Simulation summary

compound	case	theory	remark	result
the gas-phase protolysis Hf(NH2)3I + NH3 → Hf(NH2)4 + HI	-	PBE0-D3(BJ)//ωB97X-D3(BJ)	the same calculation in ωB97M-V missed its lab check on transition metals' reaction enthalpies	reaction enthalpy at 298 K 104.4 kJ/mol
diamond(111), with one H on each top C atom, after replacing 9.1 H per nm² by Cl	reaction H(surface) + 1/2 Cl2(g) → Cl(surface) + 1/2 H2(g), 0.88 nm² cell	RPBE//r2SCAN+rVV10	r2SCAN+rVV10 missed its lab check on metals	mean reaction energy (from zero up to this coverage) 0.81 eV